Simulation summary

## YScInN3 (space group #107)
PBEsol results
elastic Debye temperature θD: 592.6 K

## MnCo3 (space group #221)
PET-OMat-S (machine-learned potential) results
elastic Debye temperature θD: 585.8 K

## Al3Ni (space group #221)
MACE-MPA-0 (machine-learned potential) results
elastic Debye temperature θD: 396.0 K

## CaMg3H8 (space group #71)
PBEsol results
elastic Debye temperature θD: 555.3 K